Calculations on the recoil ejection of Si(OH)2 from the surface of Si₀.₅Ge₀.₅(100)-(2×1):H, one H per dimer atom, with an added O areal density of 13.1 nm⁻² (kick along the outward normal to the group Si(OH)2 as a whole, which has 2 Si-O bonds to the surface and whose Si lies 1.80 Å below the highest atom, 1.22 nm² cell at 0 K) with r2SCAN molecular dynamics (remark: not checked against measurements) yield an outward kinetic energy left to the SiO(OH)2 once it has escaped (estimated after a recoil of 12.34 eV) of 0.28 eV, an outward kinetic energy left to the SiO(OH)2 once it has escaped (estimated after a recoil of 13.02 eV) of 0.86 eV and an outward kinetic energy left to the SiO(OH)2 once it has escaped (estimated after a recoil of 13.96 eV) of 1.82 eV.